gas-phase reaction SiF3(dmae) → SiF3 + dmae, dmae: 2-dimethylaminoethoxo; a collision-limit estimate on PBE0-D3(BJ) (remark: not checked against measurements); log10 k_∞ (s⁻¹), upper bound, 200 °C: -34.8; log10 k_∞ (s⁻¹), upper bound, 300 °C: -25.1; log10 k_∞ (s⁻¹), upper bound, 400 °C: -18.3
β-Ga2O3 (C2/m), oxygen divacancy (VO–VO), 3-fold Ga-coordinated O site (mean distance 1.87 Å) and 3-fold Ga-coordinated O site (mean distance 1.87 Å), total magnetic moment 1 μB for q = +1 and 0 μB for q = 0, metastable configuration for q = +1; DD-r2SCAN (remark: one charge is never the lowest (negative U); the host also self-traps holes; from an extrapolated curve; such barriers missed their lab check, and real ones can be far lower); classical barrier for hole capture at charge state 0 (configuration-coordinate diagram): 0.46 eV
aqueous [Fe(C2H4NO2)(H2O)4]²⁺, octahedral, sextet, ligand bound by 1 O on N and 1 carbonyl O, protonated at amide N; ligand, in any protonation state: acetohydroxamate; B3LYP-D4/C-PCM with 12 explicit outer waters; mean bond length from Fe to the ligand's O on N: 1.982 Å; mean bond length from Fe to the ligand's carbonyl O: 2.072 Å; ⟨r(Fe–OH2)⟩: 2.067 Å; count of donated hydrogen bonds to outer-sphere water: 8; no. of H-bonds accepted from outer H₂O: 5
diamond cubic Si (Fd-3m), interstitial C, charge -1, spin 1/2, about Cs symmetry; DD-PBE0 on HSE06 geometries; total net spin on carbon atoms: 0.01 electrons; total net spin on silicon atoms: 0.99 electrons
gas-phase dissociation SnCl2(NCMe) → SnCl(NCMe) + Cl, NCMe: acetonitrile; PBE0-D3(BJ)//ωB97X-D3(BJ) (remark: not checked against measurements); BDE(0 K): 4.03 eV
neutral Cl atom interacting with a neutral Cs atom in vacuum, pair energy minus the sum of the isolated-atom energies, lowest state found; scalar-relativistic MP2 (remark: not checked against measurements); interatomic potential at 1.5 Å: 27.36 eV; interatomic potential at 1.6 Å: 18.73 eV; interatomic potential at 1.8 Å: 7.856 eV; interatomic potential at 2 Å: 1.756 eV; interatomic potential at 2.2 Å: -1.589 eV; interatomic potential at 2.4 Å: -3.328 eV
dissociation of adsorbed SiH2SiH2 into 2 adsorbed SiH2 on the Si-terminated Mo5Si3(110) surface; harmonic transition-state theory on RPBE//rev-vdW-DF2 (remark: the saddle has no imaginary mode on a rigid slab); log10 of the forward rate constant in s⁻¹ at 200 °C: 9.0; log10 of the forward rate constant in s⁻¹ at 300 °C: 9.6; log10 of the forward rate constant in s⁻¹ at 400 °C: 10.0; common logarithm of the rate constant of the back reaction in s⁻¹ per site, at 300 °C and unit coverages: 8.6
amorphous Ga-Zn oxide (Ga:Zn = 1:2), O atom (bonded to 1 Ga and 2 Zn; 3.56 Å from the defect) at an O vacancy (charge +2; the missing O was bonded to 1 Ga and 2 Zn; nearest metals Zn at 2.5 Å, Zn at 2.5 Å, Ga at 2.9 Å, Ga at 3.1 Å and Ga at 3.4 Å); HSE06 on r2SCAN geometries (remark: such values missed their lab check; a learned potential made the glass; includes a lasting rearrangement of the glass); C_Q(¹⁷O): 5.48 MHz
w-AlN, aluminum–nitrogen divacancy (VAl–VN), charge +1, spin 1/2, about C1 symmetry, nucleus: N with 4 Al at 1.88 to 1.90 Å, 2.91 Å from the atom with the most spin, the lower in isotropic coupling's size of 2 such; HSE06; principal component of A(¹⁴N) with the smallest absolute value: 1.66 MHz; ¹⁴N A-tensor eigenvalue of intermediate magnitude: 1.67 MHz; largest-magnitude principal value of the ¹⁴N hyperfine tensor: 7.12 MHz; core contribution to A_iso(¹⁴N): -1.64 MHz
TiN(111) with a full layer of O in place of the next N layer, with adsorbed WF6, molecular adsorption, coverage 1.08 nm⁻²; rev-vdW-DF2 (remark: not checked against measurements; an idealized termination); electronic adsorption energy ΔE_ads, exothermic negative: -0.24 eV
SiCl3I adsorbed on the Si-terminated TiSi(210) surface (b < c < a); r2SCAN+rVV10//rev-vdW-DF2 (remark: the same calculation in rev-vdW-DF2 missed its lab check on binding energies); harmonic ΔG_ads at 200 °C, 10 Pa: 0.44 eV; harmonic ΔG_ads at 300 °C, 10 Pa: 0.69 eV; harmonic ΔG_ads at 400 °C, 10 Pa: 0.94 eV
PdTeI (P42/mmc), at the r2SCAN equilibrium geometry; PBEsol + Boltzmann transport with a constant mean free path (remark: the same calculation in r2SCAN missed its lab check; without dispersion, so weakly bound layers or chains may lie too far apart; so anisotropic that a polycrystal's value can lie far from the mean); apparent carrier conc. n_Hall at 295 K (from magnitude of avg. R_H): 0.135 ×10²² cm⁻³
YCoIn5 (P4/mmm), at the r2SCAN equilibrium geometry; HSE06; average carrier speed at the Fermi level: 8.75 ×10⁵ m/s
gaseous GaMe(vinyl), name: methyl(vinyl)gallium; ωB97M-V//ωB97X-D3(BJ); Ga 4p contribution to the orbital from which the electron is removed in vertical ionisation: 42 %; Ga 4s contribution to the orbital from which the electron is removed in vertical ionisation: 24 %; C 2p contribution to the orbital from which the electron is removed in vertical ionisation: 18 %; H 1s contribution to the orbital from which the electron is removed in vertical ionisation: 5 %; C 2s contribution to the orbital from which the electron is removed in vertical ionisation: 4 %; proportion of the orbital vacated on vertical ionisation lying outside the occupied shells of the free atoms: 7 %
Ir3Sn7 (Im-3m), at the r2SCAN equilibrium geometry; HSE06 (remark: its Fermi surface is small, so slight doping could change this greatly); average carrier speed at the Fermi level: 3.86 ×10⁵ m/s
amorphous InGaZnO_x (In/Ga/Zn molar ratio 1/1/2), Ga atom (bonded to 4 O; 2.71 Å from the defect) at interstitial H (charge -1; as a hydroxyl; nearest metals Zn at 2.4 Å, Ga at 2.6 Å, Ga at 2.7 Å, Zn at 3.0 Å and Ga at 3.0 Å); HSE06 on r2SCAN geometries (remark: such values missed their lab check; a learned potential made the glass; metals trap two of the electrons, and in HSE06 such forms are almost never as stable as charge +1); ⁷¹Ga quadrupole coupling C_Q (eQV_zz/h): -11.2 MHz
amorphous Si40O70 (SiOₓ, x = 1.75), reaction Si-O + HF → Si-F + H-O of one molecule with one Si-O bond, at one 1.63 Å bond picked for a low product, with the attacked Si bonded to 4 O, and the leaving O to 2 Si at an angle of 139° to the bond, before the molecule comes; r2SCAN+rVV10 (remark: the glass is a bond-switching model); Bader effective charge of the Si being attacked: 3.26 e; Bader effective charge of the departing O atom: -1.63 e
non-crystalline HfO2 with 6.7 surface OH groups per square nanometer, reaction O-H* + Hf(NMe2)4 → O-Hf(NMe2)3* + HNMe2 (Hf(NMe2)4 = tetrakis(dimethylamido)hafnium) at a full inhibitor layer of methanesulfonic acid (bound by MeSO3H + OH* → CH3SO3* + H2O; 4.2 per nm²), less one molecule per cell,, slab cell with a surface area of 1.19 nm²; HSE06-D3(BJ)//r2SCAN+rVV10 (remark: not checked against measurements; one patch of a glass that a learned potential made; the reference layer relaxed to a lower form; the separated products may be too high); ΔE, separated reactants → separated products: -0.96 eV
gas-phase reaction ScHCl2⁻ → ScHCl⁻ + Cl; ωB97M-V//ωB97X-D3(BJ) (remark: not checked against measurements; spin-contaminated); dissociation energy D_0: 5.74 eV
gas-phase reaction V(OEt)4 → V(OH)(OEt)3 + C2H4; transition-state theory on ωB97M(2)//PBE0-D3(BJ) (remark: not checked against measurements); log10[k∞(200 °C)/s⁻¹]: -15.0; log10[k∞(300 °C)/s⁻¹]: -10.0; log10[k∞(400 °C)/s⁻¹]: -6.4
film of SiO2 on (001) Si0.75Ge0.25 fully strained to Si, Si atom (bonded to 2 Si at 2.34 to 2.35 Å and 1 Ge at 2.39 Å; 0.0 Å from the defect's centre; 0.7 Å into the Si0.75Ge0.25 from the interface) at a Si dangling bond (backed by two Si and one Ge, a model of the Pb1 centre) (charge -1; 0.7 Å into the Si0.75Ge0.25 from the interface) in a stack; r2SCAN ΔSCF on HSE06 geometries (remark: atoms' shifts narrowly missed their lab check; one small model of the interface; the alloy is an ordered stand-in; the frozen core made Si's shifts 12% too large in test molecules); Si 2p XPS peak shift towards higher binding energy from the mean peak position inside defect-free Si0.75Ge0.25: -1.58 eV
missing O atom with Cl added, near the boundary of amorphous Al2O3 on amorphous In3GaZn2O8, a-In3GaZn2O8 side of interface 1, d = 0.4 Å; HISS (remark: one site in one model; a lower structure may be missing; not checked against measurements); passivation reaction energy at the midgap Fermi level of amorphous In3GaZn2O8, chemical potential set by Cl2 molecules (negative if exothermic): -0.41 eV; passivation reaction energy at the midgap Fermi level of amorphous In3GaZn2O8, HCl consumed and 1/2 H2 formed (negative if exothermic): 0.61 eV
Zr2Si (I4/mcm), substitutional Si on the Zr sublattice paired with a single Zr vacancy; RPBE + transition-state theory with r2SCAN vibrations (remark: the same calculation in r2SCAN missed its lab check on diffusion in compounds; its lowest form is Si vacancy plus 2 × Si on Zr's site; a lower path may exist); lg D of the migrating defect in the [001] direction (c axis), D in cm² s⁻¹, 300 °C: -14.9
4H-SiC, silicon interstitial (Si_i), most stable geometry for each charge state; HSE06 (remark: a charge isn't stable at this strain; not checked against measurements); change in defect formation energy at -1.5% volumetric strain under hydrostatic deformation, charge state -2, Fermi level at the VBM: 466 meV; strain-induced shift in formation energy under -2% in-plane biaxial strain on (001), q = -2, E_F = E_VBM: 989 meV; strain-induced shift in formation energy for the lowest-energy defect orientation, uniaxial stress along [100], -1% strain, q = -2, E_F = E_VBM: -54 meV
0.5 ML O(3-fold hollow)/Mo(110)-(2×1), B atom (bonded to 3 F, and to O of the surface) of intact adsorbed BF3, surface coverage 0.89 nm⁻²; RPBE ΔSCF on r2SCAN+rVV10 geometries (remark: its lab check passed, but had no case like this); binding energy E_b of the boron 1s level with respect to the Fermi energy after calibration to one experimental line: 193.77 eV
Mg,Ta-codoped polar orthorhombic HfO2 (Pca2₁) with 6.25% Mg and 12.5% Ta on the cation sites, σ = 0, single SQS configuration, Hf26Ta4Mg2O64; r2SCAN+rVV10 (remark: not checked against measurements); direction-averaged optical permittivity: 4.78
Cu (Fm-3m), O_i–S_Cu defect pair, supercell, N_sites = 108; PBEsol on rescaled r2SCAN geometries (remark: not checked against measurements); binding energy of the lowest-energy configuration found (positive = attractive): 0.192 eV
wurtzite Al0.75Sc0.25N with In on 4.17% of the cation sites, stress-free, one quasi-random Al34Sc12In2N48 cell, lowest unconstrained path found for polarization reversal in 48 formula units; HSE06 on r2SCAN+rVV10 geometries; calculated E_g (at the transition state): 4.0 eV
amorphous Si-O-C network in which 9% of the atoms are C and none are H (model stoichiometry Si42C10O64), reaction Si-O + H2 → Si-H + H-O of one molecule with one Si-O bond, at a typical Si–O–Si linkage of 129°, breaking bond 1.61 Å, target Si bonded to 4 O, leaving O to 2 Si; transition-state theory on r2SCAN+rVV10 (remark: not checked against measurements; the glass is a bond-switching model; the attacked bond doesn't fully break; no tunnelling or back reaction); base-10 logarithm of the ZPE-inclusive rate prefactor in s⁻¹ at 25 °C: 13.0; log10 of the reaction rate constant k in s⁻¹ at 400 °C, starting from the molecular precursor state beside the bond: -4.6; log10 per-bond rate (s⁻¹, equilibrated with 1 bar of gas, 400 °C): -13.5; base-10 logarithm of the ZPE-inclusive rate prefactor in s⁻¹ at 400 °C: 12.7; log10 of the reaction rate constant k in s⁻¹ at 900 °C, starting from the molecular precursor state beside the bond: 2.5; log10 per-bond rate (s⁻¹, equilibrated with 1 bar of gas, 900 °C): -4.9
amorphous In-Zn oxide (In:Zn = 5:1), O atom (bonded to 4 In; 3.67 Å from the defect) at interstitial H (charge -1; as a hydroxyl; nearest metals In at 2.5 Å, In at 2.6 Å, In at 2.6 Å, In at 2.7 Å and In at 3.0 Å); LAK on r2SCAN geometries (remark: such values missed their lab check; a learned potential made the glass; it may ionize in a larger cell; metals trap two of the electrons, and in HSE06 such forms are almost never as stable as charge +1; includes a lasting rearrangement of the glass); C_Q(¹⁷O): -2.02 MHz
gas-phase dissociative electron attachment e⁻ + SbH2Et → SbHEt⁻ + H; r2SCAN-D4//ωB97X-D3(BJ) (remark: not checked against measurements); reaction threshold energy from thermochemistry at 0 K: 1.66 eV
the aqueous cleavage of the Si-O bond of Si(OH)3-OSiH3 (a cluster model of SiO2) by F⁻, 2 further explicit waters, etchant at 1 mol/L, associative path; LC-ωPBE-D3(BJ)/SMD//B3LYP-D4 (remark: this method missed its lab check; the change with temperature is unreliable); log10 k (Eyring, per bond, k in s⁻¹, 80 °C, 1 M etchant): 3.7